{"compound": "V11Co", "space_group": "Immm", "system": "(001) surface, 6.1 Å film", "method": "r2SCAN+rVV10", "surface energy [J/m2]": 3.27}